compound & case & theory & remark & depth of the bulk conduction band minimum below the mean vacuum level of the two faces [eV] \\
\hline
a free-standing (100) film of 6 cation layers cut from monoclinic (P21/c) HfO2 & with 1 × (O replaced by 2 F) on each face per 27 Å² cell & one-shot HSE06 on r2SCAN+rVV10 orbitals and geometries & not checked against measurements; the k-mesh can miss a band edge & 4.09 \\
cubic-derived (Fm-3m) ZrO₂ (111) film with 5 layers of metal ions and vacuum on both sides & bare, held to its symmetry & one-shot HSE06 on r2SCAN+rVV10 orbitals and geometries & not checked against measurements; keeps its phase only while its symmetry is held; the k-mesh can miss a band edge & 2.81 \\